First-principles data

[r²SCAN] Ni₂CuZn₄ intermetallic [I4/mmm, #139]: 400–700 nm absorption cross section per volume of a sphere in water in the small-particle limit = 20 μm²/μm³, 700–1350 nm absorption cross section per volume of a sphere in water in the small-particle limit = 4.4 μm²/μm³